DFT results

compound  case  theory  remark  absolute IR intensity A per cell (E-field perpendicular to the surface) [km/mol]
α-cristobalite SiO2(101) with 4.9 single silanols per nm²  band of the symmetric Hf-O stretch of O bonded to C and Hf (mixed with the O-C stretch of CH3 bonded to O; one mode per cell) at the reacting site after the step O-Hf(OMe)3* + H2O → O-Hf(OH)(OMe)2* + MeOH (earlier: Hf(OMe)4 monomer binds at O-H and loses OMe as MeOH), 1.6 nm² cell  DFT-PBEsol  not checked against measurements; the product may have lower forms; less sure, as it couples to atoms that were held  14